Simulation summary

According to HSE, the (100) facet of HfPt2Cu intermetallic (I4/mmm) (4.0 Å film) has a vacuum work function of 4.68 eV. At the LDA level, the (110) facet of Ti2Fe intermetallic (I4/mmm) (10.4 Å film) shows a vacuum work function of 4.20 eV. According to r²SCAN, the (110) facet of ScZrRuIn intermetallic (P4mm) (6.8 Å film) has a vacuum work function of 4.09 eV. At the GGA-PBEsol level, the (010) facet of FePt3Cu2 intermetallic (Cmmm) (17.5 Å film) shows a vacuum work function of 5.20 eV. According to BEEF-vdW, a (101)-cut slab of RhAu4 intermetallic (about 10 Å thick ({531} on the underlying cubic axes), with Pt for the outermost Au) has a vacuum work function of 5.67 eV. According to LDA, the (10-10) facet of Ir2B3 (iridium boride) (P63/mmc) (10.7 Å film) has a vacuum work function of 5.48 eV. At the HLE17 level, the (001) facet of LaBi2Sb2 (lanthanum bismuth antimonide) (Cmcm) (9.5 Å film) shows a vacuum work function of 4.59 eV. According to optPBE-vdW, a (001)-cut slab of RhPt3In intermetallic (about 8 Å thick ({110} on the underlying tetragonal axes)) has a vacuum work function of 5.24 eV.